Simulation summary

Formula  Space group  System  Theory  Remark  Result
YAP (yttrium orthoaluminate)  -  Zr_Y defect  HSE06  -  emission FWHM at 300 K for hole capture in charge state 0 0.70 eV
Sc2In4O9  #165  V_O defect, 12g (0.04, 0.36, 0.92)  r2SCAN with HSE06 band edges  further charges may be stable  emission FWHM at 300 K for hole capture in charge state +1 0.60 eV